First-principles data

According to r2SCAN+D3(BJ), hexagonal strontium oxide (SrO) [P6<sub>3</sub>/mmc] has a highest phonon frequency at q = 0 for the cell used in the calculation of 486.9 cm^-1.
At the r2SCAN+rVV10 level, orthorhombic GeSe [Pnma] (cell parameters taken from SnSe) shows a highest phonon frequency at q = 0 for the cell used in the calculation of 238.3 cm^-1.
At the PET-OMAD-S (machine-learned potential) level, tetragonal yttrium copper lithium carbide (Y<sub>2</sub>CuLiC) [P4/mmm] shows a highest phonon frequency at q = 0 for the cell used in the calculation of 700.4 cm^-1.
According to GGA-PBEsol, Ga4AsP3 [P-43m] has a highest phonon frequency at q = 0 for the cell used in the calculation of 350.8 cm^-1 and an excess enthalpy over a mechanical mixture of F-43m GaP and F-43m GaAs of 6.084 meV atom⁻¹.
According to PET-OMAD-S (machine-learned potential), CsRbHgGeSe4 [I-4] has a highest phonon frequency at q = 0 for the cell used in the calculation of 258.3 cm^-1.
According to GGA-PBEsol, KYS2 [R-3m] has a highest phonon frequency at q = 0 for the cell used in the calculation of 269.4 cm^-1.
At the HSE level, monoclinic Hg6SeSTe4 [No. 5] shows a highest phonon frequency at q = 0 for the cell used in the calculation of 331.4 cm^-1 and an excess enthalpy over a mechanical mixture of C2 Hg<sub>3</sub>SeTe<sub>2</sub> and C2 Hg<sub>3</sub>STe<sub>2</sub> of 0.339 meV atom⁻¹.
At the GGA-PBEsol level, cubic calcium bromide (CaBr<sub>2</sub>) [Fm-3m] shows a highest phonon frequency at q = 0 for the cell used in the calculation of 200.7 cm^-1.